## triclinic CrY6Si2S14 (space group P1, no. 1)
r2SCAN results
stiffness coefficient c45: 1.2 GPa
stiffness coefficient c46: 3.3 GPa
stiffness coefficient c56: -0.1 GPa

## MgCrTeO6 (space group P-31c)
r2SCAN results
saturation magnetization: 0.25 T
degree of spin polarisation at the Fermi energy: 100 %

## monoclinic Sn2SrBa2Sb4 (space group C2/m, no. 12)
r2SCAN+rVV10 results
shear modulus μ: 13.1 GPa
elastic modulus: 34.3 GPa
Poisson ratio: 0.31
density ρ: 5.69 g/cm^3
bulk modulus (K): 27.4 GPa
Ranganathan–Ostoja-Starzewski anisotropy index: 1.3

## orthorhombic PuKRbO4 (space group Cmcm, no. 63)
r2SCAN+U results
average volume per atom: 18.1 A^3/atom

## monoclinic YCsSiO4 (space group P2_1/m, no. 11)
HSE06 results
calculated band gap: 6.22 eV

## cubic IrZrSr2O6 (space group Fm-3m, no. 225)
r2SCAN results
remark: metallic, and in good metals electrons carry most of the heat
ratio of bulk modulus to shear modulus: 2.20
longitudinal wave speed c_L: 6.52 km/s
transverse speed of sound: 3.47 km/s
average sound speed v_avg: 3.87 km/s
Debye temperature θ_D: 489 K
minimum phonon thermal conductivity: 1.3 W/m·K

## orthorhombic TiCoTe2 (space group Cmce, no. 64)
HSE06 results
calculated band gap: 0.00 eV

## monoclinic La6P5S (space group C2/m, no. 12)
r2SCAN+rVV10 results
stiffness coefficient c44: 63.6 GPa
stiffness coefficient c55: 63.3 GPa
stiffness coefficient c66: 49.1 GPa
stiffness coefficient c15: -20.0 GPa
stiffness coefficient c25: 20.1 GPa
stiffness coefficient c35: 0.1 GPa

## orthorhombic Ga2BaGe2 (space group Cmcm, no. 63)
r2SCAN results
average volume per atom: 24.2 A^3/atom

## LuBiO4 (space group C2/c)
r2SCAN results
average volume of lutetium atoms by Bader partitioning: 11.5 Å3
average volume of bismuth atoms by Bader partitioning: 13.1 Å3
average volume of oxygen atoms by Bader partitioning: 12.9 Å3

## trigonal ordered Mg0.5Zn0.5O (space group P3m1, no. 156)
r2SCAN results
⟨q_Bader⟩(Mg): 1.75 e
⟨q_Bader⟩(Zn): 1.23 e
⟨q_Bader⟩(O): -1.49 e

## orthorhombic SnNi3 (space group Pmmn, no. 59)
r2SCAN results
N_3d(E_F) of Ni in states/(eV·Ni atom): 0.62
N_5s(E_F) of Sn in states/(eV·Sn atom): 0.040
N_5p(E_F) of Sn in states/(eV·Sn atom): 0.23

## monoclinic In2RaF8 (space group C2/m, no. 12)
r2SCAN results
hull distance: 2 meV/atom
E_coh: 4.40 eV/atom
density ρ: 6.88 g/cm^3
energy of formation including the spin-orbit interaction: -3.187 eV/atom

## tetragonal VAg2LiSe4 (space group I-42m, no. 121)
r2SCAN+rVV10 results
electron effective mass in the ab plane: 0.72 m_e
m_e* along c: 0.54 m_e

## rhombohedral InTlAt2 (space group R-3m, no. 166)
r2SCAN+rVV10 results
In–At nearest-neighbor distance: 3.49 Å
Tl–At nearest-neighbor distance: 3.52 Å

## triclinic MnMg4N4 (space group P-1, no. 2)
r2SCAN results
incompressibility: 133 GPa